| Crystal | Case | Theory | Remark | ¹³C Fermi contact term a [MHz] | Dipolar ¹³C hyperfine coupling constant T (A∥ = a_iso + 2T) [MHz] |
|---|---|---|---|---|---|
| cubic diamond (C) | Sn–Be complex (Sn_C–Be_C), charge +1, spin 1/2, about Cs symmetry, nucleus: C with 4 C at 1.50 to 1.55 Å, 1.5 Å from the atom with the most spin, mean of 2 alike | r2SCAN on HSE06 geometries | in a test radical the isotropic part was over 25% off the all-electron value | -6.30 | 1.27 |